Computed values

RPBE//r2SCAN+rVV10 gives the etch step (*O)2SiF2 + HF(g) + H2O(g) → (*O)SiF3 + *OH + H2O(g) (HF breaking the Si-O back bond, with H2O as the proton's relay) on (0001)-oriented α-quartz (SiO2) with surface fluorine at an areal density of 9.7 atoms/nm² (1.44 nm² supercell) (remark: not checked against measurements) a co-adsorption energy of the two reactant molecules (negative if bound) of -0.24 eV, a net energy change from separated reactants to separated products at the best site located of -0.09 eV and a relative energy of the adsorbed product state (separated reactants = 0) of 0.12 eV.
HSE06-D3(BJ)//r2SCAN+rVV10 predicts that the etch step (*N)2(*NH)Si(OH) + HF(g) + HF(g) → (*N)(*NH)SiF(OH) + *NH + HF(g) (HF breaking the Si-N back bond (to *N), with a second HF as the proton's relay) on β-Si3N4(0001) with 6.0 × 10¹⁴ OH/cm² and 6.0 × 10¹⁴ NH/cm² (1.50 nm² supercell) (remark: not checked against measurements; the surface is metastable, as it has a lower form) has a co-adsorption energy of the two reactant molecules (negative if bound) of -1.09 eV, a reaction energy from separated reactants to separated products of 0.05 eV, a net energy change from separated reactants to separated products at the best site located of -0.17 eV and a relative energy of the adsorbed product state (separated reactants = 0) of -0.47 eV.